DFT results

amorphous SiO2 with 4.1×10¹⁴ OH/cm², reaction O-[C3H9Si]* + Zr(NMe2)4 → O-Zr(NMe2)3* + [C3H9Si]NMe2 (Zr(NMe2)4 = tetrakis(dimethylamido)zirconium) at a full inhibitor layer of (dimethylamino)trimethylsilane (bound by SiMe3(NMe2) + H* → SiC3H9* + C2H7N; 2.8 per nm²), less one molecule per cell,, 1.45 nm² surface unit cell; HSE06-D3(BJ)//r2SCAN+rVV10 (remark: not checked against measurements; one patch of a glass that a learned potential made; the slab has a lower form); transition-state energy (relative to the separated reactants): 1.58 eV; activation barrier (from the adsorbed state): 2.43 eV; reaction energy (from the separated reactants to the adsorbed products): 0.19 eV; reaction energy (from the separated reactants to the separated products): -0.59 eV
bare TiN(100), reaction [C4H7O]* + Ru(EtCp)(dmpd) → dmpd* + [C4H7O]Ru(EtCp)* (Ru(EtCp)(dmpd) = (2,4-dimethylpentadienyl)(ethylcyclopentadienyl)ruthenium) at a full inhibitor layer of butanal (bound by butanal → C4H7O* + ½ H2; 5.6 per nm²), 1.78 nm² cell; rev-vdW-DF2//r2SCAN+rVV10 (remark: not checked against measurements; from a constrained structure, not a true saddle); transition-state energy (relative to the separated reactants): 5.97 eV; activation barrier (from the adsorbed state): 6.48 eV
amorphous HfO2 with 6.7 OH per nm², reaction O-H* + AlCl3 → O-AlCl2* + HCl (first ligand exchange), 1.19 nm² cell; RPBE//r2SCAN+rVV10 (remark: r2SCAN+rVV10 missed its lab check on barriers; a higher saddle may lie on the way; one patch of a glass that a learned potential made); transition-state energy (relative to the separated reactants): -0.42 eV; reverse barrier (from an intermediate): 0.62 eV
amorphous Si3N4 with 4.3 NH2 and 4.3 NH per 100 Å² of surface, reaction [C5HF6O2]* + MoCl5 → Cl* + [C5HF6O2]MoCl4 at a full inhibitor layer of hexafluoroacetylacetone (enol) (bound by Hhfac + NH2* → C5HO2F6* + NH3; 1.7 per nm²), 1.16 nm² surface unit cell; optB88-vdW//r2SCAN+rVV10 (remark: not checked against measurements; a higher saddle may lie on the way; its edge-sharing tetrahedra may be unusually reactive; one patch of a glass that a learned potential made; the slab has a lower form); transition-state energy (relative to the separated reactants): 1.52 eV; activation barrier (from the adsorbed state): 2.32 eV
bare W(110) slab, reaction Hf(NMe2)4 → Hf(NMe2)3* + NMe2* (Hf(NMe2)4 = tetrakis(dimethylamido)hafnium) at a full inhibitor layer of 2,2,6,6-tetramethyl-3,5-heptanedione (enol) (bound by Hthd → C11H19O2* + ½ H2; 1.3 per nm²), 1.48 nm² surface unit cell; rev-vdW-DF2//r2SCAN+rVV10 (remark: not checked against measurements); transition-state energy (relative to the separated reactants): 1.00 eV; activation barrier (from the adsorbed state): 1.72 eV; shift of the transition-state energy by the inhibitor (inhibited less uninhibited surface, each at its best site): 4.00 eV; reaction energy (from the separated reactants to the adsorbed products): 0.33 eV
bare Ru(0001) slab, reaction HfI4 → HfI4* (between the inhibitors) at a full inhibitor layer of 3-hexyne (bound by hexyne → C6H9* + ½ H2; 3.2 per nm²), less one molecule per cell,, 1.57 nm² surface unit cell; r2SCAN+rVV10 (remark: not checked against measurements; the inhibitors move aside, over an unknown barrier; the top may be a constrained point on the way into the layer); transition-state energy (relative to the separated reactants): -0.23 eV; activation barrier (from the adsorbed state): 0.33 eV
amorphous Al2O3 with 7.2×10¹⁴ OH/cm², reaction Mo(cht)(CO)3 → Mo(cht)(CO)2* + CO (Mo(cht)(CO)3 = tricarbonyl(cycloheptatriene)molybdenum) at a full inhibitor layer of acetic acid (bound by AcOH + OH* → C2H3O2* + H2O; 5.4 per nm²), 1.11 nm² surface unit cell; ωB97M-V//r2SCAN+rVV10 (remark: not checked against measurements; a surface atom is drawn up, over an unknown barrier; from a constrained structure, not a true saddle; one patch of a glass that a learned potential made; the reference layer relaxed to a lower form; the slab has a lower form); transition-state energy (relative to the separated reactants): 2.66 eV; activation barrier (from the adsorbed state): 3.46 eV; shift of the transition-state energy by the inhibitor (inhibited less uninhibited surface, each at its best site): 2.48 eV
a-TiO2, reaction Ti-O + NH3 → Ti-NH2 + H-O of one molecule with one Ti-O bond, lowest among the bonds of this kind examined; r2SCAN+rVV10 (remark: barely checked against measurements; a learned potential made the glass; probably about 0.2 eV too low, to judge by coupled cluster on molecules; the search is unsure in glasses with a metal; the attacked bond doesn't fully break); transition-state energy (relative to the free gas and the empty glass): 0.48 eV
bare Mo(110) slab, reaction [C4H9O3P]H* + Ru(EtCp)2 → [C4H9O3P]Ru(EtCp)* + EtCpH (Ru(EtCp)2 = bis(ethylcyclopentadienyl)ruthenium) at a full inhibitor layer of butylphosphonic acid (bound by BuPO3H2 → PC4H10O3* + ½ H2; 5.9 per nm²), less one molecule per cell,, 1.54 nm² surface unit cell; optB88-vdW//r2SCAN+rVV10 (remark: not checked against measurements; from a constrained structure, not a true saddle; the reference layer relaxed to a lower form); transition-state energy (relative to the separated reactants): 6.06 eV; activation barrier (from the adsorbed state): 6.92 eV
non-crystalline SiOₓ of composition x = 1.75 (Si40O70 cell), reaction Si-Si + HF → Si-F + H-Si of one molecule with one Si-Si bond, at one representative 2.38 Å bond, attacked Si coordinated to 3 O and 1 Si, leaving Si coordinated to 3 O and 1 Si at 109°, 110° and 117° to that bond; r2SCAN on r2SCAN+rVV10 geometries (remark: barely checked against measurements; the glass is a bond-switching model; other bonds change too; probably about 0.2 eV too low, to judge by coupled cluster on molecules); transition-state energy (relative to the free gas and the empty glass): 1.58 eV; activation barrier (from the molecule's lowest state beside the bond): 1.84 eV